Computed values

Task: estimate the r2SCAN+rVV10 result for InSnTe in R-3m.
Answer: modulus of rigidity 15 GPa and modulus of elasticity 38 GPa

Q: What does r²SCAN give for MnCoGa in P3m1?
A: The modulus of rigidity is 65 GPa and the modulus of elasticity is 167 GPa.